Computed values

F2 Ga1 H2 N1(011) surface (P212121), against: InP by HSE06, as a correction to r2SCAN+rVV10 (remark: about 0.4 eV less on a face of like energy) -> HSE06-calculated ionization energy (IE) 10.00 eV, electron affinity χ calculated with HSE06 4.16 eV
I2 O24 Rb2 Sb6 W1(0001) surface (P-3m1) by HSE06, as a correction to r2SCAN+rVV10 -> HSE06-calculated ionization energy (IE) 5.70 eV, electron affinity χ of the lowest-energy surface calculated with HSE06 1.67 eV